compound; symmetry; system; functional; remark; electronic density of states near the Fermi level (within about 0.4 eV) [states/eV per atom]
NbSi5C3Ge3; P3m1; N substituting for C (site 3 of 3), 8.33% N; PBE; -; 0.308
Nb3Mo3N4; P4mm, tetragonal; C atom occupying a N lattice site (C_N) (site 1 of 4), 12.5% C-doped; PBEsol; -; 0.379
Al4HfZrC5; R3m, rhombohedral; -; PBE; -; 0.154
Au4Pb2As3Sb; Cm, monoclinic; -; RPBE; -; 0.383
CsCl-type LiHg; -; -; PBEsol; -; 0.313
NiNb2S5; Cmcm, orthorhombic; -; PBE; -; 0.280
Ru3Al; Fm-3m, cubic; -; r2SCAN; -; 1.106
Au3Mg2; P-3m1; neutral Au-on-Mg antisite, 30-atom cell; PBEsol; -; 0.314
Si2CGe; P3m1, trigonal; Ga atom occupying a Si lattice site (Ga_Si) (next to 4 C), 6.25% Ga-doped; revPBE; doubtful; 0.116
TiPdZn2; P4/mmm, tetragonal; In atom occupying a Zn lattice site (In_Zn), 25% In-doped; PBE; -; 0.733
TiTaNb2N4; P3m1, trigonal; -; r2SCAN; -; 0.367
Ge2Sn3; C2/m, monoclinic; -; LDA; -; 0.137